Simulation summary

## Ca2 O4 V1 (I4/mmm), at the lattice parameters of Sr2VO4
HSE06 hybrid DFT results
maximum local spin moment: 1.048 μ_B